First-principles data

r2SCAN+U predicts that LuCuO3 (Ama2) has a computed direct gap E_g^dir of 1.51 eV and a computed SOC-corrected band gap of 0.92 eV.
r2SCAN+rVV10 predicts that the (001) surface plane of ZrNi2Al4Si (I4/mmm) (spin polarization neglected) has a specific surface energy of 1.8 J/m^2.
r2SCAN+rVV10 predicts that the (121) surface plane of CdIn2SnP4 (I-4) has a specific surface energy of 0.9 J/m^2.
DFT (r2SCAN) predicts that ZnBe3Se4 (P63mc) has a r2SCAN high-frequency relative permittivity of 5.77.
DFT (r2SCAN) predicts that Ba2ZrSbO6 (R3) has a volume of 15 Å3/atom.
DFT (r2SCAN) predicts that Zn8(NH2)8ClF7 (P1) has a volume of 13 Å3/atom.
DFT (r2SCAN) predicts that RbSb2 (C2/m) has a volume of 39 Å3/atom.
DFT (r2SCAN) predicts that CaAgWReO8 (P2/c) has a formation enthalpy of -2.1 eV per atom.
a fit to the RPA's screening (on r2SCAN's bands) gives GeSi2 (I-4m2) a screening wave vector of 1.22 Å⁻¹.
DFT (r2SCAN) predicts that CaGe (Pnma) has a ρ of 3.80 g cm⁻³, a decomposition energy (negative if stable) of 16 meV per atom, an atomization energy per atom of 3.72 eV per atom and a density of states at the Fermi level of 0.31 per eV per atom.
hybrid DFT (HSE06) gives SnWO4 (stannous tungstate) (I41/a) a computed direct gap E_g^dir of 3.39 eV. Measurements on SnWO4 (β, P213) find an optical gap of 2.91 eV (powder, microcubes).
DD-RSH-CAM with spin-orbit coupling gives SrTa2Si4O14 (Amm2) a computed bandgap energy of 8.3 eV.
DFT (r2SCAN) predicts that the (11-20) surface plane of MgTa2N3 (P63/mcm) has a specific surface energy of 2.4 J/m^2.
r2SCAN+rVV10 gives LiBiSnTe3 (Imm2) a net spin moment of 0.0 μ_B/atom.
DFT (r2SCAN) gives TiFeCo4Ge2 (I41/amd) a ρ of 8.44 g cm⁻³, a decomposition energy (negative if stable) of 20 meV per atom, an atomization energy per atom of 4.84 eV per atom and a density of states at the Fermi level of 0.30 per eV per atom.
hybrid DFT (HSE06) gives ZnPt2O5 (Pmn21) a computed direct gap E_g^dir of 1.91 eV, a ρ of 10.27 g cm⁻³ and a decomposition energy (negative if stable) of 28 meV per atom.